Relaxed structures from a DFT study of one impact of a neutral 50 eV Ar atom on α-quartz SiO2(0001) with 9.7 geminal silanols per nm², after adding 5.6 HF per nm²; incident along the normal, aimed at a point 0.1 Å from the highest Si atom, on a line that passes 0.63 Å from O 3.1 Å above the top and 0.63 Å from H 2.6 Å above the top

They can include metastable forms, forms that only their symmetry keeps from distorting, and reference structures, such as a clean host or a free molecule. Many lattices were held, and may come from another functional. Learned potentials proposed many of the starting structures, and made any amorphous part.

A slab after an impact (8 F, 30 H, 81 O and 35 Si atoms), relaxed in r2SCAN with the first 49 atoms held:
154
Lattice="6.4392 11.153 0 -12.8783 0 0 0 0 26.6" pbc="T T F"
O -7.98 0.035 2
H 0.004 0.703 2.009
O 0.299 1.628 2
H -4.596 2.296 2.009
O -4.301 3.221 2
H -9.195 3.89 2.009
O -8.9 4.815 2
H -0.916 5.483 2.009
O -0.621 6.408 2
H -5.515 7.076 2.009
O -5.221 8.001 2
H 2.764 8.669 2.009
O 3.058 9.595 2
H -1.836 10.263 2.009
H -6.244 0.006 2.192
H -10.844 1.599 2.192
H -2.565 3.192 2.192
H -7.164 4.786 2.192
H 1.115 6.379 2.192
H -3.485 7.972 2.192
H 4.794 9.565 2.192
O -5.337 0.274 2.441
O -9.937 1.867 2.441
O -1.658 3.46 2.441
O -6.257 5.053 2.441
O 2.022 6.647 2.441
O -2.578 8.24 2.441
O -7.177 9.833 2.441
Si -8.772 0.968 3.098
Si -0.493 2.562 3.098
Si -5.092 4.155 3.098
Si 3.187 5.748 3.098
Si -1.413 7.341 3.098
Si -6.012 8.935 3.098
Si 2.267 10.528 3.098
O -3.202 0.513 3.697
O -7.801 2.107 3.697
O 0.478 3.7 3.697
O -4.122 5.293 3.697
O -8.721 6.887 3.697
O -0.442 8.48 3.697
O -5.042 10.073 3.697
O -0.869 1.538 4.291
O -5.468 3.131 4.291
O -10.068 4.724 4.291
O -1.789 6.317 4.291
O -6.388 7.911 4.291
O 1.891 9.504 4.291
O -2.709 11.097 4.291
Si -2.143 0.746 4.905
Si -6.742 2.348 4.903
Si 1.555 3.905 4.884
Si -3.055 5.515 4.896
Si -7.666 7.128 4.909
Si 0.62 8.706 4.9
Si -3.97 10.286 4.894
O -6.24 0.94 5.508
O -10.819 2.483 5.452
O -2.557 4.111 5.512
O 1.093 7.287 5.511
O -3.493 8.867 5.495
O -7.179 5.731 5.557
O 4.776 10.504 5.561
O -2.854 1.591 6.09
O -7.422 3.2 6.107
O 0.868 4.73 6.093
O -3.76 6.344 6.097
O 4.518 7.98 6.103
O -0.064 9.561 6.095
O -4.648 11.111 6.112
Si -11.134 1.471 6.675
Si -2.866 3.076 6.718
Si 0.791 6.224 6.696
Si -3.793 7.838 6.707
Si -0.098 11.055 6.712
Si -7.462 4.682 6.759
Si 4.491 9.455 6.764
O 0.267 1.717 7.276
O -0.696 6.41 7.309
O -7.993 0.163 7.36
O -4.318 3.332 7.381
O -8.916 4.907 7.436
O -5.243 8.072 7.381
O 3.048 9.673 7.466
O -10.036 1.713 7.836
O -5.422 0.117 7.867
O -1.751 3.258 7.877
O -6.339 4.885 7.919
O 1.885 6.445 7.868
O -2.671 8.044 7.856
O -7.253 9.64 7.914
Si -8.733 1.042 8.505
Si -0.417 2.57 8.472
Si -1.364 7.324 8.467
Si -5.036 4.172 8.563
Si 3.173 5.771 8.561
Si -5.96 8.918 8.561
Si 2.286 10.576 8.581
O -0.284 8.426 8.94
O 0.596 3.686 9.03
O -7.732 2.174 9.087
O -8.731 6.949 9.118
O -3.148 0.555 9.153
O -4.012 5.268 9.177
O -4.94 9.999 9.182
O -9.135 0.086 9.739
O -0.782 1.567 9.695
O -5.456 3.214 9.798
O 2.754 4.893 9.847
O -1.759 6.458 9.775
O -6.401 7.95 9.789
O 1.785 9.711 9.86
Si -2.038 0.776 10.312
Si -6.726 2.376 10.339
Si 1.548 3.913 10.343
Si -2.909 5.481 10.344
Si -7.662 7.112 10.307
Si 0.537 8.768 10.291
Si -3.867 10.325 10.345
F -6.126 0.976 10.821
O -10.514 2.594 10.811
F -7.155 5.7 10.817
F 4.907 10.515 10.828
O -2.111 4.181 10.868
F 1.282 7.45 10.85
O -3.192 9.037 11.048
H -2.194 9.1 11.112
H -10.957 1.899 11.327
H -2.506 3.36 11.254
H -0.304 4.52 11.397
O -0.476 9.319 11.376
O 0.665 4.538 11.543
F -4.676 11.141 11.453
O -2.62 1.628 11.564
H -8.08 3.653 11.578
F -3.638 6.158 11.581
F -8.344 7.783 11.56
O -7.404 2.964 11.668
H -3.27 1.142 12.15
H -5.207 0.284 12.345
H 2.096 7.899 12.384
H -0.537 9.473 12.474
H -3.417 8.439 12.848
H 2.238 10.33 12.756
O -4.42 0.123 12.905
F 2.228 8.501 13.105
O -0.901 9.722 13.7
O -3.189 8.299 13.793
H -3.288 7.344 13.925
H -1.674 9.139 13.94
H -0.218 9.752 14.427
H 1.51 10.798 14.719
H 1.747 9.463 15.449
O 1.124 10.208 15.404

A free molecule (4 H and 2 O atoms), relaxed in r2SCAN:
6
pbc="F F F"
O 1.677 -0.34 0.364
O -1.183 -0.128 -0.066
H -1.696 0.016 -0.876
H -1.656 0.367 0.622
H 0.734 -0.247 0.129
H 2.125 0.332 -0.172
